First-principles data

We ran DFT-PBEsol on Al2NP (Pmn21) (+1% biaxial strain in the (001) plane) and found that its energy relative to the unstrained structure is 2.477 meV per atom and its average in-plane stress (σxx + σyy)/2 (tensile > 0) is 2.753 GPa.
We ran DFT-r2SCAN on HP3-SiS2 (+1% uniaxial strain along [100], other dimensions held) and found that its energy relative to the unstrained structure is 0.331 meV per atom and its longitudinal stress in uniaxial tension (+) or compression (−) is 0.590 GPa.